DFT results

transition-state theory on rev-vdW-DF2//r2SCAN+rVV10 gives the reaction N-AlMeCl* + N2H4 → N-AlCl(NHNH2)* + CH4 (co-reactant's ligand exchange; following N-H* + AlMe2Cl → N-AlMeCl* + CH4; the grafted Al is bonded to one N and two NH2 of the surface) on β-Si3N4(0001) slab with 6.0 NH2 and 6.0 NH surface sites per nm² (cell area 1.50 nm²) (remark: r2SCAN+rVV10 missed its lab check on barriers) a log10(kf/s⁻¹) at 300 °C starting from the adsorbed pre-reaction complex of 0.3 and a log10(kf/s⁻¹) at 400 °C starting from the adsorbed pre-reaction complex of 2.0.
transition-state theory on HSE06-D3(BJ)//r2SCAN+rVV10 gives the reaction O-H* + Ti(OEt)4 → O-Ti(OEt)3* + EtOH (first ligand exchange) on α-cristobalite SiO2(101) slab with 4.9 single Si–OH groups per square nanometer of surface (cell area 1.63 nm²) (remark: r2SCAN+rVV10 missed its lab check on barriers; the products lie above the transition state) a log10(kf/s⁻¹) at 100 °C starting from the adsorbed pre-reaction complex of 8.3, a log10(kf/s⁻¹) at 200 °C starting from the adsorbed pre-reaction complex of 9.2, a log10(kf/s⁻¹) at 300 °C starting from the adsorbed pre-reaction complex of 9.8 and a log10(kf/s⁻¹) at 400 °C starting from the adsorbed pre-reaction complex of 10.2.
transition-state theory on RPBE//r2SCAN+rVV10 predicts that the reaction O-BCl2* + H2O → O-BCl(OH)* + HCl (co-reactant's ligand exchange; following O-H* + BCl3 → O-BCl2* + HCl; the grafted B is bonded to one O of the surface) on hydroxylated α-Al2O3(0001), with 15.3 bridging OH per nm² (cell area 1.37 nm²) (remark: r2SCAN+rVV10 missed its lab check on barriers; a lower path may exist) has a log10(kf/s⁻¹) at 300 °C starting from the adsorbed pre-reaction complex of 6.0.
transition-state theory on RPBE//r2SCAN+rVV10 predicts that the reaction SiH2CH3* → SiH2* + CH3* (decomposition of an adsorbed fragment; the group's CH3 moves to a surface Si atom that is two bonds from its site, and its Si atom bonds to a surface Ge atom that is two bonds from its site) at the two atoms of one dimer (Si-SiH2CH3 and Si-H) on otherwise uncovered Si0.5Ge0.5(001)-2×1, commensurate with the silicon lattice at −2.0% strain (2.36 nm² supercell) (remark: r2SCAN+rVV10 missed its lab check on barriers; a lower path may exist; a state with two lone dangling bonds may have a lower, spin-polarized form; may be too high, as neighbouring dimers tilt alike at a saddle; one random arrangement of the alloy; the reference surface relaxed to a lower form) has a lg(k/s⁻¹) at 400 °C of 2.2, a lg(k/s⁻¹) at 600 °C of 4.5, a lg(k/s⁻¹) at 800 °C of 5.9 and a lg(k/s⁻¹) at 1000 °C of 6.9.
transition-state theory on HSE06-D3(BJ)//r2SCAN+rVV10 gives the reaction GeH3SiH3(g) → GeH3* + SiH3* (dissociative adsorption) at neighbouring atoms of two dimers in one row (bare Si and bare Si) on otherwise H-passivated Si(001)-2×1 surface (2.36 nm² supercell) (remark: r2SCAN+rVV10 missed its lab check on barriers) a lg(k/s⁻¹), adsorbed state → TS, at 800 °C of 11.2 and a lg(k/s⁻¹), adsorbed state → TS, at 1000 °C of 11.4.
transition-state theory on HSE06-D3(BJ)//r2SCAN+rVV10 predicts that the reaction AsHC(CH3)3* → AsH* + H* + CH2C(CH3)2(g) (β-hydride elimination; the group's β H atom goes to a surface Ge atom that is two bonds from its site) at the two atoms of one dimer (Ge-AsHC(CH3)3 and Ge-H) on otherwise uncovered germanium (001) surface with 2×1 periodicity (2.56 nm² supercell) (remark: not checked against measurements; a lower path may exist) has a lg(k/s⁻¹) at 300 °C of -7.9, a lg(k/s⁻¹) at 400 °C of -4.7 and a lg(k/s⁻¹) at 500 °C of -2.4.
transition-state theory on RPBE//r2SCAN+rVV10 predicts that the reaction H* + H* → H2(g) (recombinative desorption) at two top atoms that face each other across a trough (In-H and Sb-H) on otherwise clean InSb(110) (1.80 nm² cell) (remark: r2SCAN+rVV10 missed its lab check on barriers) has a lg(k/s⁻¹) at 300 °C of 9.0, a lg(k/s⁻¹) at 400 °C of 9.5 and a lg(k/s⁻¹) at 500 °C of 10.0.
transition-state theory on ωB97M-V//r2SCAN+rVV10 gives the reaction O-H* + AlCl3 → O-AlCl2* + HCl (first ligand exchange) on hydroxylated cubic bixbyite In2O3(111) with 3.4 bridging OH groups per nm² (1.78 nm² supercell) (remark: r2SCAN+rVV10 missed its lab check on barriers; the products lie above the transition state; the saddle may be that of another motion) a lg(k/s⁻¹), adsorbed state → TS, at 100 °C of -2.3, a lg(k/s⁻¹), adsorbed state → TS, at 200 °C of 0.9, a lg(k/s⁻¹), adsorbed state → TS, at 300 °C of 3.1 and a lg(k/s⁻¹), adsorbed state → TS, at 400 °C of 4.6.
transition-state theory on HSE06-D3(BJ)//r2SCAN+rVV10 gives the reaction BH3(g) → BH2* + H* (dissociative adsorption) at the two atoms of one dimer (bare Si and bare Si) on 3C-SiC(001)-2×1, otherwise covered with H (1.52 nm² supercell) (remark: r2SCAN+rVV10 missed its lab check on barriers) a lg(k/s⁻¹), adsorbed state → TS, at 1100 °C of 12.0, a lg(k/s⁻¹), adsorbed state → TS, at 1350 °C of 12.1 and a lg(k/s⁻¹), adsorbed state → TS, at 1600 °C of 12.2.
transition-state theory on RPBE//r2SCAN+rVV10 gives the reaction H* + H* → H2(g) (recombinative desorption) at two neighbouring top atoms (Ge-H and Sn-H) on hydrogen-terminated Ge(111) surface (1.25 nm² supercell) (remark: r2SCAN+rVV10 missed its lab check on barriers) a lg(k/s⁻¹) at 300 °C of 2.9, a lg(k/s⁻¹) at 400 °C of 4.4 and a lg(k/s⁻¹) at 500 °C of 5.5.
transition-state theory on r2SCAN+rVV10 predicts that the reaction C2H5* + H* → C2H6(g) (recombinative desorption) at two top atoms that face each other across a trough (Ga-C2H5 and N-H) on otherwise clean GaN(10-10) surface (1.32 nm² supercell) (remark: this method missed its lab check on barriers) has a log10 kIS→TS (k in s⁻¹, IS = start of the path) at 700 °C of 5.9, a log10 kIS→TS (k in s⁻¹, IS = start of the path) at 900 °C of 7.1 and a log10 kIS→TS (k in s⁻¹, IS = start of the path) at 1100 °C of 8.0.
transition-state theory on r2SCAN+rVV10 gives the reaction O-H* + O-AlMe(OiPr)* → (O)2Al(OiPr)* + CH4 (later ligand exchange; following O-H* + AlMe2(OiPr) → O-AlMe(OiPr)* + CH4; the grafted Al is bonded to two O and one OH of the surface) on hydroxylated m-HfO2(001) (7.6 bridging OH nm⁻²) (cell area 1.06 nm²) (remark: this method missed its lab check on barriers) a log₁₀[k(100 °C)/s⁻¹] for the barrier-crossing step of 1.6, a log₁₀[k(200 °C)/s⁻¹] for the barrier-crossing step of 4.1, a log₁₀[k(300 °C)/s⁻¹] for the barrier-crossing step of 5.6 and a log₁₀[k(400 °C)/s⁻¹] for the barrier-crossing step of 6.8.
transition-state theory on RPBE//r2SCAN+rVV10 gives the reaction Cl* + AlMe2* → AlMe2Cl (ligand's removal by a reducing agent's fragment; following AlMe2Cl → AlMe2* + Cl*; the grafted Al is bonded to three Rh of the surface) on Rh(111) surface, no adsorbates or surface termination groups (0.99 nm² supercell) (remark: not checked against measurements; its electronic state is in doubt; r2SCAN+rVV10's magnetism here may be an artefact; the products lie above the transition state) a lg(k/s⁻¹) at 100 °C of 9.7, a lg(k/s⁻¹) at 200 °C of 10.2, a lg(k/s⁻¹) at 300 °C of 10.6 and a lg(k/s⁻¹) at 400 °C of 10.9.
transition-state theory on HSE06-D3(BJ)//r2SCAN+rVV10 predicts that the reaction O-ZnEt* + H2O → O-Zn(OH)* + C2H6 (co-reactant's ligand exchange; following O-H* + ZnEt2 → O-ZnEt* + C2H6; the grafted Zn is bonded to one O and one OH of the surface) on hydroxylated rutile SnO2(110) with 4.7 terminal and 4.7 bridging OH groups per nm² (1.29 nm² supercell) (remark: r2SCAN+rVV10 missed its lab check on barriers; a lower path may exist; sensitive to the slab's thickness) has a lg(k/s⁻¹), adsorbed state → TS, at 300 °C of 3.5 and a lg(k/s⁻¹), adsorbed state → TS, at 400 °C of 4.9.
transition-state theory on RPBE//r2SCAN+rVV10 predicts that the reaction SiH3* → SiH2* + H* (decomposition of an adsorbed fragment; the group's H moves to a surface Ga atom that is two bonds from its site, and its Si atom bonds to a surface P atom that is three or more bonds from its site) at two bonded surface atoms (Ga-SiH3 and P-H) on otherwise clean GaP(110) (1.25 nm² cell) (remark: r2SCAN+rVV10 missed its lab check on barriers) has a log₁₀[k(400 °C)/s⁻¹] for the barrier-crossing step of 4.7, a log₁₀[k(550 °C)/s⁻¹] for the barrier-crossing step of 5.9 and a log₁₀[k(700 °C)/s⁻¹] for the barrier-crossing step of 6.8.
transition-state theory on r2SCAN+rVV10 gives the reaction N-Ta(NMe2)4* + N → N-Ta(NMe2)3(NMeCH2)* + NH (hydrogen abstraction by a radical; following N-H* + Ta(NMe2)5 → N-Ta(NMe2)4* + HNMe2; the grafted Ta is bonded to one N of the surface) on θ-TaN(0001), with a full layer of NH in the places of the next N (0.89 nm² supercell) (remark: not checked against measurements) a lg(k/s⁻¹), adsorbed state → TS, at 100 °C of 7.1, a lg(k/s⁻¹), adsorbed state → TS, at 200 °C of 8.3, a lg(k/s⁻¹), adsorbed state → TS, at 300 °C of 9.1 and a lg(k/s⁻¹), adsorbed state → TS, at 400 °C of 9.7.
transition-state theory on HSE06-D3(BJ)//r2SCAN+rVV10 gives the ligand transfer O* + BF3 → O-BF2* + F*, which hands F to a top Y atom (originally bonded to 5 O) on bare bixbyite Y2O3(111) (1.94 nm² cell) (remark: not checked against measurements; the ligand ends on another atom) a log10 of the rate coefficient in s⁻¹ for crossing the activation barrier from the adsorbed state, 150 °C of 7.1, a log10 of the rate coefficient in s⁻¹ for crossing the activation barrier from the adsorbed state, 250 °C of 8.4 and a log10 of the rate coefficient in s⁻¹ for crossing the activation barrier from the adsorbed state, 350 °C of 9.3.
transition-state theory on HSE06-D3(BJ)//r2SCAN+rVV10 gives the reaction Bi (adatom) + Si (top layer) → Bi (top layer) + Si (adatom) (an adatom's exchange into the top layer) on clean Si0.75Ge0.25(001)-2×1, strained to the lattice of Si (−1.0%) (2.36 nm² cell) (remark: not checked against measurements; one random arrangement of the alloy; this method's largest rise lies between other states) a lg(k/s⁻¹) at 400 °C of 4.8, a lg(k/s⁻¹) at 600 °C of 6.7, a lg(k/s⁻¹) at 800 °C of 7.9 and a lg(k/s⁻¹) at 1000 °C of 8.8.
transition-state theory on HSE06-D3(BJ)//r2SCAN+rVV10 gives the reaction AsH2* → AsH* + H* (decomposition of an adsorbed fragment; the group's H moves to a surface As atom that is three or more bonds from its site) at two bonded surface atoms (In-AsH2 and As-H) on otherwise clean InAs(110) surface (1.57 nm² supercell) (remark: r2SCAN+rVV10 missed its lab check on barriers; a higher saddle may lie on the way; the surface rearranged as it relaxed) a lg(k/s⁻¹) at 400 °C of 2.7, a lg(k/s⁻¹) at 550 °C of 4.3 and a lg(k/s⁻¹) at 700 °C of 5.4.